Q: What does transition-state theory on r²SCAN+rVV10 give for the reaction O-H* + Ru(EtCp)(NC4H4) → O-Ru(NC4H4)* + EtCpH (Ru(EtCp)(NC4H4) = (ethylcyclopentadienyl)(pyrrolyl)ruthenium) on hydroxylated monoclinic ZrO2(-111), with 4.5 bridging OH per nm² (1.33 nm² cell, gas at 10 Pa) (remark: this method missed its lab check on sticking probabilities; a higher saddle may lie on the way; an upper limit)?
A: The log10(net TOF / s⁻¹) at 150 °C, without competing reactions is -12.6, the log10(net TOF / s⁻¹) at 250 °C, without competing reactions is -6.7, the log10(net TOF / s⁻¹) at 350 °C, without competing reactions is -4.7 and the log10(net TOF / s⁻¹) at 450 °C, without competing reactions is -3.9.

Task: estimate the transition-state theory on rev-vdW-DF2//r²SCAN+rVV10 result for the reaction O-H* + Y(MeCp)3 → O-Y(MeCp)2* + MeCpH (Y(MeCp)3 = tris(methylcyclopentadienyl)yttrium) at a full inhibitor layer of (dimethylamino)trimethylsilane (bound by SiMe3(NMe2) + H* → SiC3H9* + C2H7N; 2.5 per nm²) on non-crystalline HfO2 with 6.7 surface OH groups per square nanometer (in-plane cell area 1.19 nm², pressure of the gas 10 Pa) (remark: not checked against measurements; a surface atom is drawn up, over an unknown barrier; an unconfirmed saddle; one patch of a glass that a learned potential made; with estimated vibrations).
Answer: log10(net TOF / s⁻¹) at 150 °C, without competing reactions -23.6, log10(net TOF / s⁻¹) at 250 °C, without competing reactions -19.7 and log10(net TOF / s⁻¹) at 350 °C, without competing reactions -17.0

Q: What does transition-state theory on r²SCAN+rVV10 give for the reaction Ru(cymene)(chd) → C16H21Ru* + H* (by C-H scission; Ru(cymene)(chd) = (1,3-cyclohexadiene)(p-cymene)ruthenium) on clean Pt(111) surface (in-plane cell area 1.07 nm², pressure of the gas 10 Pa) (remark: this method missed its lab check on sticking probabilities; a higher saddle may lie on the way; assumes that the H is carried off; crowded by its periodic images; its electronic state is in doubt; the adsorbed molecule has a nearly broken bond)?
A: The log10(net TOF / s⁻¹) at 150 °C, without competing reactions is 1.8, the log10(net TOF / s⁻¹) at 250 °C, without competing reactions is 3.7, the log10(net TOF / s⁻¹) at 350 °C, without competing reactions is 4.1 and the log10(net TOF / s⁻¹) at 450 °C, without competing reactions is 4.0.

Q: What does transition-state theory on optB88-vdW//r²SCAN+rVV10 give for the reaction [C6H5N]H* + Mo(NtBu)2(NMe2)2 → [C6H5N]Mo(NtBu)2(NMe2)* + HNMe2 (Mo(NtBu)2(NMe2)2 = bis(tert-butylimido)bis(dimethylamido)molybdenum) at a full inhibitor layer of aniline (bound by aniline → C6H6N* + ½ H2; 2.7 per nm²) on clean W(110) surface (in-plane cell area 1.48 nm², pressure of the gas 10 Pa) (remark: not checked against measurements; from a constrained structure, not a true saddle; with estimated vibrations)?
A: The log10(net TOF / s⁻¹) at 150 °C, without competing reactions is -6.8, the log10(net TOF / s⁻¹) at 250 °C, without competing reactions is -6.8 and the log10(net TOF / s⁻¹) at 350 °C, without competing reactions is -6.7.

Q: What does transition-state theory on optB88-vdW//r²SCAN+rVV10 give for the reaction Ru(tmm)(CO)3 → Ru(tmm)(CO)2* + CO* (Ru(tmm)(CO)3 = tricarbonyl(trimethylenemethane)ruthenium) at a full inhibitor layer of isopropanol (bound by iPrOH → C3H7O* + ½ H2; 5.0 per nm²), less one molecule per cell, on bare TiN(100) (1.78 nm² cell, gas at 10 Pa) (remark: not checked against measurements; from a constrained structure, not a true saddle; its electronic state is in doubt; the product can fall back, so it assumes a further step that takes 1 s; the top may be a constrained point on the way into the layer; with estimated vibrations)?
A: The log10(net TOF / s⁻¹) at 150 °C, without competing reactions is -17.0, the log10(net TOF / s⁻¹) at 250 °C, without competing reactions is -16.3 and the log10(net TOF / s⁻¹) at 350 °C, without competing reactions is -15.9.

Q: What does transition-state theory on HSE06-D3(BJ)//r²SCAN+rVV10 give for the reaction O-H* + HfCl4 → O-HfCl3* + HCl at a full inhibitor layer of 3-hexyne (bound by hexyne + H* → C6H11*; 2.8 per nm²) on Cu2O(100) surface bearing 5.6 bridging OH groups per nm², representing the native oxide of copper (in-plane cell area 1.43 nm², pressure of the gas 10 Pa) (remark: not checked against measurements; a higher saddle may lie on the way; an unconfirmed saddle; the rate leaves out the wait in a deeper state, so may be far too fast; with estimated vibrations)?
A: The log10(net TOF / s⁻¹) at 150 °C, without competing reactions is 2.1, the log10(net TOF / s⁻¹) at 250 °C, without competing reactions is 3.5 and the log10(net TOF / s⁻¹) at 350 °C, without competing reactions is 3.0.

Task: estimate the transition-state theory on r²SCAN+rVV10 result for the reaction Co(CO)3(NO) → O* + C3CoNO3* on clean Co(0001) surface (in-plane cell area 0.84 nm², pressure of the gas 10 Pa) (remark: this method missed its lab check on sticking probabilities; with estimated vibrations).
Answer: log10(net TOF / s⁻¹) at 150 °C, without competing reactions 4.3, log10(net TOF / s⁻¹) at 250 °C, without competing reactions 4.2, log10(net TOF / s⁻¹) at 350 °C, without competing reactions 4.2 and log10(net TOF / s⁻¹) at 450 °C, without competing reactions 4.2

Q: What does transition-state theory on r²SCAN+rVV10 give for the reaction N-H* + Hf(NEtMe)4 → N-Hf(NEtMe)3* + HNEtMe (Hf(NEtMe)4 = tetrakis(ethylmethylamido)hafnium) on amorphous Si3N4 functionalized with fluorine at 4.3 atoms/nm² and NH at 4.3 groups/nm² (in-plane cell area 1.16 nm², pressure of the gas 10 Pa) (remark: this method missed its lab check on sticking probabilities; crowded by its periodic images; its edge-sharing tetrahedra may be unusually reactive; one patch of a glass that a learned potential made; the slab has a lower form; with estimated vibrations)?
A: The log10(net TOF / s⁻¹) at 150 °C, without competing reactions is 3.2, the log10(net TOF / s⁻¹) at 250 °C, without competing reactions is 1.8, the log10(net TOF / s⁻¹) at 350 °C, without competing reactions is 0.9 and the log10(net TOF / s⁻¹) at 450 °C, without competing reactions is 0.2.

Q: What does transition-state theory on rev-vdW-DF2//r²SCAN+rVV10 give for the reaction Ru(EtCp)2 → C14H17Ru* + H* (by C-H scission, on the surface's metal atoms; Ru(EtCp)2 = bis(ethylcyclopentadienyl)ruthenium) at a full inhibitor layer of (dimethylamino)trimethylsilane (bound by SiMe3(NMe2) → SiC3H9* + C2H6N*; 1.1 per nm²) on Mo(110) with a (2×1) array of threefold-coordinated O adatoms at a coverage of 0.5 ML (in-plane cell area 1.82 nm², pressure of the gas 10 Pa) (remark: not checked against measurements; an unconfirmed saddle; assumes that the H is carried off; the inhibitors move aside, over an unknown barrier; with estimated vibrations)?
A: The log10(net TOF / s⁻¹) at 150 °C, without competing reactions is -7.2, the log10(net TOF / s⁻¹) at 250 °C, without competing reactions is -6.0 and the log10(net TOF / s⁻¹) at 350 °C, without competing reactions is -5.2.

Q: What does transition-state theory on r²SCAN+rVV10 give for the reaction MoO2Cl2 → MoO2Cl* + Cl* at a full inhibitor layer of butanethiol (bound by BuSH + OH* → C4H9S* + H2O; 5.7 per nm²), less one molecule per cell, on wurtzite CoO(0001) with 5.7 bridging OH per nm² (a model of native cobalt oxide) (in-plane cell area 1.40 nm², pressure of the gas 10 Pa) (remark: not checked against measurements; a product has no bond to the surface, and might desorb; a surface atom is drawn up, over an unknown barrier; from a constrained structure, not a true saddle; the product can fall back, so it assumes a further step that takes 1 s; the top may be a constrained point on the way into the layer; with estimated vibrations)?
A: The log10(net TOF / s⁻¹) at 250 °C, without competing reactions is -3.8, the log10(net TOF / s⁻¹) at 400 °C, without competing reactions is -5.8 and the log10(net TOF / s⁻¹) at 550 °C, without competing reactions is -7.1.

Q: What does transition-state theory on optB88-vdW//r²SCAN+rVV10 give for the reaction O-H* + CoCp(CO)2 → O-Co(CO)2* + CpH (CoCp(CO)2 = dicarbonyl(cyclopentadienyl)cobalt) at a full inhibitor layer of bis(dimethylamino)dimethylsilane (bound by SiMe2(NMe2)2 + H* → SiC4H12N* + C2H7N; 2.1 per nm²) on non-crystalline SiO2 with 4.1 surface OH groups per square nanometer (in-plane cell area 1.45 nm², pressure of the gas 10 Pa) (remark: not checked against measurements; one patch of a glass that a learned potential made; the slab has a lower form; with estimated vibrations)?
A: The log10(net TOF / s⁻¹) at 150 °C, without competing reactions is -16.1, the log10(net TOF / s⁻¹) at 250 °C, without competing reactions is -13.1 and the log10(net TOF / s⁻¹) at 350 °C, without competing reactions is -11.0.

Task: estimate the transition-state theory on optB88-vdW//r²SCAN+rVV10 result for the reaction Cl* + Si3H8 → H* + SiH(SiH3)2Cl on Cl-capped silicon (100)-(2×1) surface, one Cl on each atom of the dimers (in-plane cell area 1.18 nm², pressure of the gas 10 Pa) (remark: r2SCAN+rVV10 missed its lab check on sticking probabilities; with estimated vibrations).
Answer: log10(net TOF / s⁻¹) at 150 °C, without competing reactions -14.6, log10(net TOF / s⁻¹) at 250 °C, without competing reactions -11.9, log10(net TOF / s⁻¹) at 350 °C, without competing reactions -10.1 and log10(net TOF / s⁻¹) at 450 °C, without competing reactions -8.8

Task: estimate the transition-state theory on rev-vdW-DF2//r²SCAN+rVV10 result for the reaction O-H* + MoCl5 → O-MoCl4* + HCl on (0001)-oriented wurtzite ZnO with a hydroxyl-terminated surface carrying 5.6 bridged OH groups/nm² (in-plane cell area 1.08 nm², pressure of the gas 10 Pa) (remark: this method missed its lab check on sticking probabilities; a higher saddle may lie on the way; includes a rearrangement of the surface; the polar slab has an unscreened field; the saddle may be that of another motion; with estimated vibrations).
Answer: log10(net TOF / s⁻¹) at 150 °C, without competing reactions -5.1, log10(net TOF / s⁻¹) at 250 °C, without competing reactions -1.6, log10(net TOF / s⁻¹) at 350 °C, without competing reactions 0.8 and log10(net TOF / s⁻¹) at 450 °C, without competing reactions 2.5

Task: estimate the transition-state theory on rev-vdW-DF2//r²SCAN+rVV10 result for the reaction [C6H5N]H* + Ru(EtCp)2 → [C6H5N]Ru(EtCp)* + EtCpH (Ru(EtCp)2 = bis(ethylcyclopentadienyl)ruthenium) at a full inhibitor layer of aniline (bound by aniline → C6H6N* + H*; 2.7 per nm²) on bare (010) surface plane of NiSi (Pnma indexing, shortest cell edge along b) (in-plane cell area 1.13 nm², pressure of the gas 10 Pa) (remark: not checked against measurements; from a constrained structure, not a true saddle; other bonds change too; the final products' energy is unknown; the slab has a lower form; with estimated vibrations).
Answer: log10(net TOF / s⁻¹) at 150 °C, without competing reactions -34.3, log10(net TOF / s⁻¹) at 250 °C, without competing reactions -28.0 and log10(net TOF / s⁻¹) at 350 °C, without competing reactions -23.7

Task: estimate the transition-state theory on rev-vdW-DF2//r²SCAN+rVV10 result for the reaction Ru(PhEt)(Et-chd) → Ru(PhEt)* + Et-chd* (Ru(PhEt)(Et-chd) = (1-ethyl-1,4-cyclohexadiene)(ethylbenzene)ruthenium) at a full inhibitor layer of aniline (bound by aniline → C6H6N* + ½ H2; 5.4 per nm²), less one molecule per cell, on clean Cu(111) surface (in-plane cell area 1.48 nm², pressure of the gas 10 Pa) (remark: not checked against measurements; a surface atom is drawn up, over an unknown barrier; from a constrained structure, not a true saddle; the final products' energy is unknown; the inhibitors move aside, over an unknown barrier; with estimated vibrations).
Answer: log10(net TOF / s⁻¹) at 150 °C, without competing reactions -32.3, log10(net TOF / s⁻¹) at 250 °C, without competing reactions -26.0 and log10(net TOF / s⁻¹) at 350 °C, without competing reactions -21.7

Q: What does transition-state theory on r²SCAN+rVV10 give for the reaction Ru(EtCp)2 → C14H17Ru* + H* (by C-H scission; Ru(EtCp)2 = bis(ethylcyclopentadienyl)ruthenium) at a full inhibitor layer of aniline (bound by aniline + OH* → C6H6N* + H2O; 2.7 per nm²) on a-MoO3 with 4.1 OH/nm² (Mo native oxide model) (in-plane cell area 1.46 nm², pressure of the gas 10 Pa) (remark: not checked against measurements; from a constrained structure, not a true saddle; one patch of a glass that a learned potential made; the product can fall back, so it assumes a further step that takes 1 s; with estimated vibrations)?
A: The log10(net TOF / s⁻¹) at 150 °C, without competing reactions is -6.2, the log10(net TOF / s⁻¹) at 250 °C, without competing reactions is -7.7 and the log10(net TOF / s⁻¹) at 350 °C, without competing reactions is -8.6.